PBEsol+DMFT predicts that PdAuSb2 (P-3m1) has a maximum dynamically screened moment of a d shell in the paramagnetic state of 0.009 Bohr magnetons, a maximum instantaneous local moment of a d shell of 0.725 Bohr magnetons and a quasiparticle mass enhancement of 1.006.
DFT (r2SCAN) predicts that RhSn2 (I4/mcm) (-1% biaxial strain in the (110) plane) has a cell parameter a of 6.430 Å, a c-axis length of 5.671 Å, a density of 9.644 g/cc, an average nearest-neighbor distance of 2.792 Å, a shortest Sn–neighbor distance in the first coordination shell of 2.783 Å and a longest Sn–neighbour distance in the first coordination sphere of 3.519 Å. In the lab, unstrained RhSn2 (C16, I4/mcm) shows a = 6.4, c = 5.64 Å (above 500 C form). In the lab, unstrained RhSn2 (CoGe2 type) shows a density of 9.39 g/cm³ (low-temperature form).
HSE06+D3(BJ) predicts that AlTaSe4 (P2/m) (remark: doubtful: it includes the strain energy of another functional's geometry) has an E_f of -0.79 eV per atom.
MGGAC gives tetragonal MnFeNi4Ga2 (P4/mmm, no. 123) (+3% uniaxial strain parallel to [001]) a magnetic moment per atom of 1.12 μ_B/atom.
DFT (r2SCAN) predicts that rhombohedral PbZnTe2 (R-3m, no. 166) (under an applied pressure of 0.5 GPa) has a ΔV/V of -0.956 %.
r2SCAN+rVV10 predicts that tetragonal PbHg4S5 (I4/mmm, no. 139) (remark: doubtful: it includes the strain energy of another functional's geometry) has an E_f of -0.23 eV per atom.
DFT (r2SCAN) gives CrRh2 (Pnma) (remark: without LO-TO splitting) an ω_max(Γ) of 276 cm-1.
DFT-PBEsol gives trigonal AgIrS2 (P-3m1, no. 164) a polycrystalline shear modulus in the Voigt-Reuss-Hill approximation of 14.05 GPa, a Hill-averaged Young's modulus of 40.56 GPa, a C11 of 188.8 GPa, a C12 of 93.17 GPa and a C13 of 93.13 GPa.